At the r²SCAN+rVV10 level, CuK2Br3 in Pnma, #62 shows an average atomic basin volume of potassium from Bader analysis of 21.0 Å^3, an average atomic basin volume of copper from Bader analysis of 15.9 Å^3 and an average atomic basin volume of bromine from Bader analysis of 38.2 Å^3.
At the r²SCAN+rVV10 level, Tb4SiBr6 in Pbam, #55 shows a bare intraband plasma frequency ħω_p of 1.89 eV, a lowest principal unscreened plasma frequency of 0.40 eV, a lowest plasmon energy of 1.43 eV, a threshold photon energy ħω_ib for interband absorption of 2.07 eV, an above-plasmon transparency window width of 0.64 eV and a solar absorptivity of the opaque material of 72 %.
At the r2SCAN level, half-Heusler BiPtHo shows a 6p orbital population per Bi atom (occupied states) of 3.5 and a bismuth 6p band centre (filled states only, Fermi level at zero) of -3.51 eV.
According to r²SCAN+rVV10, CdSHBr in P6_3mc, #186 has an in-plane (ab) hole effective mass of 1.1 mₑ and a hole effective mass along the c axis of 2.3 mₑ.
According to r2SCAN, Cu3AlTe4 in P-43m has a Fermi-level DOS including spin-orbit effects of 0.59 per eV per atom.
At the r2SCAN level, Ba2Rh4InSn3 in P-4m2 shows a colour parameter L* of 80, an a* (CIELAB colour) of -5, a CIELAB b* of 6 and a CIELAB chroma C* of 8.
At the r2SCAN level, Zn4Sc3Y in P4/mmm, #123 shows an interband part of Im ε(ω) at a photon energy of 0.5 eV of 24, an interband part of Im ε(ω) at a photon energy of 0.75 eV of 6.6, an interband part of Im ε(ω) at a photon energy of 1 eV of 8.5, an interband part of Im ε(ω) at a photon energy of 1.25 eV of 20, an interband part of Im ε(ω) at a photon energy of 1.5 eV of 20 and an interband part of Im ε(ω) at a photon energy of 2 eV of 17.
According to r2SCAN, SnRh6Nb in P4/mmm, #123 has an elastic constant C11 of 371 GPa, an elastic constant C12 of 183 GPa, an elastic constant C13 of 184 GPa, an elastic constant C33 of 353 GPa, an elastic constant C44 of 145 GPa and an elastic constant C66 of 161 GPa.
At the r2SCAN level, the Mössbauer hyperfine parameters of 99Ru in Ga4IrRuSc2 in Amm2, #38 shows a Ru isomer shift relative to Ru metal of -0.25 mm/s, a signed quadrupole coupling constant (QCC) of Ru of 0.20 mm/s, an electric field gradient Vzz at Ru of 2.64 ×10²¹ V/m² and an asymmetry parameter of the electric field gradient at Ru of 0.34.
According to r2SCAN, Zn2FeLa2Ge4 in I4/mmm, #139 has a magnetic moment per atom of 0.0 μB/atom.
At the r2SCAN level, NaLiNb2Te4 in P-3m1 shows an energy above the hull (EAH) of 24 meV atom⁻¹, a cohesive energy of 3.84 eV/atom, a D_calc of 6.22 g/cm^3 and a formation energy with SOC of -0.761 eV/atom.
According to r2SCAN, Co3InSn2 in P6/mmm has a ρλ figure of merit along the worst transport axis of 35.3 ×10⁻¹⁶ Ω m².